DFT results

SnPt2O6 (space group C2/m), shear strain of +4.5% between the [001] and [010] directions | rev-vdW-DF2 | hole mass (harmonic mean over directions): 2.077 m_e | energy relative to the unstrained cell: 4.525 meV/atom | shear stress: 2.578 GPa
Zr2PtS6 (space group C2/m), under an applied pressure of 6 GPa | r2SCAN+D3(BJ) | hole mass (harmonic mean over directions): 0.478 m_e
Sn3Br2I4 (space group P-3m1) | vdW-DF-cx | hole mass (harmonic mean over directions): 2.932 m_e
Au3NbSeTe3 (space group R3m) | WC | hole mass (harmonic mean over directions): 0.266 m_e
H4Pb2CuO4Br2 (space group P4mm) | PBEsol (remark: doubtful: the gap is so narrow that the bands may be inverted) | hole mass (harmonic mean over directions): 1.350 m_e
Pb5MgSe3S3 (space group P4/mmm) | r2SCAN | hole mass (harmonic mean over directions): 0.173 m_e | shear modulus (Hill average): 23.46 GPa | Young's modulus (Hill average): 60.99 GPa | elastic constant C11: 93.57 GPa | elastic constant C12: 51.22 GPa
Sr3HfMn2O9 (space group P-3m1) | r2SCAN | hole mass (harmonic mean over directions): 1.299 m_e | largest spin moment on one atom: 2.731 μB
C6H6N2O2Se (space group P-1) | r2SCAN+rVV10 | hole mass (harmonic mean over directions): 2.778 m_e
Cd2Be3Te5 (space group I-4m2) | SCAN+rVV10 | hole mass (harmonic mean over directions): 0.277 m_e
Li2TlAsS4 (space group I-42m) | r2SCAN (remark: doubtful) | hole mass (harmonic mean over directions): 0.742 m_e
C3H7NO2 (space group P-1), at 2 GPa | mTASK (remark: doubtful) | hole mass (harmonic mean over directions): 6.101 m_e
Mg3WN4 (space group C2/m), under biaxial strain of +0.5% in the (001) plane | PBEsol | hole mass (harmonic mean over directions): 0.734 m_e | energy relative to the unstrained cell: 0.233 meV/atom | mean in-plane stress, positive in tension: 0.715 GPa
CsRbH2Cl4 (space group I422), under an applied pressure of 1.5 GPa | LDA | hole mass (harmonic mean over directions): 1.241 m_e
KTlI2 (space group R-3m), under an applied pressure of 2 GPa | PBEsol | hole mass (harmonic mean over directions): 0.740 m_e
Ca2TeF2 (space group P-3m1), -0.5% biaxial strain in the (11-20) plane | PBEsol (remark: doubtful) | hole mass (harmonic mean over directions): 0.593 m_e
Ba3MoO6 (space group C2/m) | r2SCAN | hole mass (harmonic mean over directions): 1.858 m_e
GaAl3SbPAs2 (space group Imm2), Imm2 order with 100% unlike pairs | r2SCAN+D3(BJ) | hole mass (harmonic mean over directions): 0.241 m_e | energy relative to the Amm2 order: 9.354 meV/atom
InTaO4 (space group Cmcm), -0.8% biaxial strain in the (001) plane | optB88-vdW | hole mass (harmonic mean over directions): 1.557 m_e | energy relative to the unstrained cell: 0.854 meV/atom | mean in-plane stress, positive in tension: -1.149 GPa
C5H3Cl2HgI2P (space group C2/c) | rVV10 | hole mass (harmonic mean over directions): 0.758 m_e
MgGeIn2Sb2O8 (space group Cm), on the lattice of MgGeAl2In2O8 | r2SCAN | hole mass (harmonic mean over directions): 1.321 m_e
C5N4 (space group R3c), shear strain of +2.25% between the [1-100] and [11-20] directions | SCAN+rVV10 (remark: doubtful) | hole mass (harmonic mean over directions): 3.124 m_e
LaHI2 (space group R3m) | LDA+U | hole mass (harmonic mean over directions): 3.161 m_e
NaYbSe2 (space group P63/mmc) | r2SCAN (remark: 4f levels left out) | hole mass (harmonic mean over directions): 0.460 m_e
MoH3F3 (space group R3m), under an applied pressure of 12 GPa | LDA | hole mass (harmonic mean over directions): 1.438 m_e